According to r2SCAN+rVV10, HfBr₄ on an amorphous SiO₂ film surface with [OH] = 4.1 nm⁻² (0.69 intact molecules per nm²) (remark: this method missed its lab check; distant slab atoms move, so it may depend on the cell's size; one small patch, and a learned potential made the glass; the surface is metastable, as it has a lower form) has an adsorption energy E_ads (negative = exothermic) of -1.27 eV.
At the r²SCAN level, a magnesium–tungsten defect pair (Mg_Zn–W_In) in ZnGaInO₄ (space group P2/m, no. 10) (Ga and Zn ordered in rows, charge +3, on the In site with 6 O at 2.15 to 2.21 Å, atom: O with 1 W at 1.88 Å, 1 Mg at 2.09 Å and 1 In at 2.32 Å, 1.9 Å from the defect) shows a ground-state q_Bader(O) of -1.22 e and a defect-induced change in the Bader charge on oxygen of 0.06 e.
At the ωB97M-V/C-PCM//B3LYP-D4 level, Ge-H bond oxidation by H₂O₂ in water (SiGe cluster model GeH(SiH₃)F-H) (with 3 extra water molecules treated explicitly, 1 mol L⁻¹ etchant, oxidation via a multistep mechanism) (remark: this method missed its lab check; probably too high, as this functional overestimates saddles with a long O-O bond; ωB97M-V's barriers for Ge and SiGe are far above those from measured etch rates) shows a maximum Gibbs energy rise from the reactants or any minimum to a later transition state at 25 °C of 141.8 kJ/mol and a decadic logarithm of the Eyring–Polanyi rate per bond in s⁻¹ at 25 °C with etchant at 1 mol dm⁻³ of -12.1.
At the r2SCAN+rVV10 level, bis(ethylcyclopentadienyl)ruthenium adsorbed on a full inhibitor layer of pivalic acid (bound by tBuCOOH + NH2* → C5H9O2* + NH3; 3.4 per nm²), less one molecule per cell, on amorphous Si3N4 with 4.3 NH2 and 4.3 NH per nm² (1.16 nm² cell) (remark: one patch of a glass that a learned potential made; the slab has a lower form) shows a shortest distance from the molecule's H to an inhibitor's O of 2.30 Å, a vertical distance of the precursor's Ru above the undisturbed layer's highest heavy atom of 0.5 Å and a net molecular charge in the adsorbed state (Bader partitioning) of 0.00 e.
According to r²SCAN, an O atom (bonded to 3 In and 1 Zn; to 3 In without the defect; 3.36 Å from the defect) at interstitial H (charge -1; as a hydroxyl; nearest metals Zn at 2.4 Å, Zn at 2.5 Å, In at 2.8 Å, In at 2.9 Å and In at 2.9 Å) in amorphous 2:2:1 indium-gallium-zinc oxide (remark: such values missed their lab check; a learned potential made the glass; metals trap two of the electrons, and in HSE06 such forms are almost never as stable as charge +1; includes a lasting rearrangement of the glass) has an electric quadrupole coupling constant C_Q of the O-17 nucleus of 2.99 MHz and a η (EFG) of 0.58.
At the r2SCAN-D4/SMD//B3LYP-D4 level, the aqueous cleavage of the In-As bond of In(OH)2(H2O)-AsH2 (a cluster model of InAs) by water (helped by NH3) (3 further explicit waters, etchant at 1 mol/L, a path on which the metal first binds the new group) (remark: this method missed its lab check; includes the metal's uptake of water; the metal may hold too few waters) shows a Gibbs energy of the third intermediate relative to the separated reactants (with the bond whole and no new group other than water on the metal, 25 °C) of 34.6 kJ/mol and a relative free energy of the product complex (PC) at 25 °C, with the sum of the isolated reactants set to zero of 30.7 kJ/mol.
At the r2SCAN+rVV10 level, Ta grown pseudomorphically on Hf(0001) (2-ML overlayer) (remark: the slab's magnetism may be an artefact) shows a workfunction of 4.48 eV, a shortest bond from the contact layer to a substrate Hf atom of 2.96 Å, a magnitude of the Hirshfeld spin population N↑ − N↓ per atom in the top layer of 0.54 μ_B and an E_d − E_F of the surface layer of 1.21 eV.
According to transition-state theory on r2SCAN+rVV10, the reaction [C4H10O3P]H* + Ru(EtCp)2 → [C4H10O3P]Ru(EtCp)* + EtCpH (Ru(EtCp)2 = bis(ethylcyclopentadienyl)ruthenium) at a full inhibitor layer of butylphosphonic acid (bound by BuPO3H2 + OH* → PC4H10O3* + H2O; 3.3 per nm²) on OH-terminated amorphous HfO₂ (6.7 OH nm⁻²) (lateral cell area 1.19 nm², under 10 Pa of gas) (remark: not checked against measurements; one patch of a glass that a learned potential made; with estimated vibrations) has an Arrhenius-form activation energy for release of the gaseous product from the surface at 250 °C of 0.79 eV, a lg(A/s⁻¹), desorption of the gaseous product, T = 250 °C of 18.7 and a lg(k_des/s⁻¹) for gaseous product desorption, T = 250 °C of 11.1.